Formula & Space group & Method & Result \\
\hline
GaGeSb & P-3m1 & PET-MAD-S 1.6 (machine-learned potential) & K$_0$ 52 GPa \\
HgSn$_2$Cd$_2$Te$_5$ & P$\bar{1}$ & r²SCAN & density of states within about 0.4 eV of the Fermi energy 0.262 states/eV per atom \\